DFT results

optB86b-vdW run on H2Ti6O13 (C2/m), neutral Ti vacancy (site 3 of 3), 42-atom cell finished: net spin magnetization integrated over the cell = 0.000 μ_B, maximum local spin moment = 0.000 μ_B
PBEsol run on OY (R-3m, No. 166), neutral Vac_Y (14-fold site), 28-atom simulation cell finished: net spin magnetization integrated over the cell = 1 μ_B, maximum local spin moment = 0.028 μ_B
EV93 run on Bi2Br2MgMnS4 (C2/m, No. 12), neutral Br_S (3-fold site), 30-atom simulation cell (remark: not the ground state; doubtful: the moment doesn't fit the electron count, so bands are partly filled on this k-mesh) finished: net spin magnetization integrated over the cell = 15 μ_B, maximum local spin moment = 4.362 μ_B
r2SCAN run on AlIn6P6Sb (R3m, No. 160), neutral Vac_In (site 3 of 6), 42-atom simulation cell (remark: doubtful: the moment doesn't fit the electron count, so bands are partly filled on this k-mesh) finished: net spin magnetization integrated over the cell = 0.556 μ_B, maximum local spin moment = 0.054 μ_B
PBEsol run on Mg2Zn2STe3 (Pm), neutral Zn vacancy (site 2 of 2), 32-atom cell (remark: doubtful: the moment doesn't fit the electron count, so bands are partly filled on this k-mesh) finished: net spin magnetization integrated over the cell = 0.999 μ_B, maximum local spin moment = 0.136 μ_B
PBEsol+SOC run on 2H-MoTe2 (P63/mmc), La substituting for Mo, 1 in 8 (remark: doubtful: the moment doesn't fit the electron count, so bands are partly filled on this k-mesh) finished: net spin magnetization integrated over the cell = 2.273 μ_B, maximum local spin moment = 0.362 μ_B, maximum magnitude of the site-projected orbital moment = 0.047 μ_B
PBEsol run on eulytine (Bi4O12Si3), Rh_Si, on 1 of 6 sublattice sites finished: net spin magnetization integrated over the cell = 0.999 μ_B, maximum local spin moment = 0.532 μ_B
HLE17 run on Fr2NiO2 (I4/mmm, No. 139), F_O, on 1 of 10 sublattice sites finished: net spin magnetization integrated over the cell = 9 μ_B, maximum local spin moment = 1.182 μ_B